1. ordered Sb₂Se₀.₅Te₂.₅ (space group #8), point defect I_{Te} (site 3 of 5), substituted fraction x = 1/15: rVV10 (remark: doubtful) ΔE_sub -0.43 eV
2. ScIrO₄ (space group #14), point defect Co_{Ir}, substituted fraction x = 1/8: HSE06 (remark: doubtful: it includes the strain energy of another functional's geometry) ΔE_sub -2.60 eV
3. cubic perovskite RbUO3, K substituting for Rb, 1 in 8: MACE-MPA-0 (machine-learned potential) ΔE_sub -0.18 eV
4. Ca₂Ag₄Al₅ (space group #69), point defect Sn_{Al} (site 3 of 3), substituted fraction x = 1/15: BLYP (remark: doubtful: it includes the strain energy of another functional's geometry) ΔE_sub 0.69 eV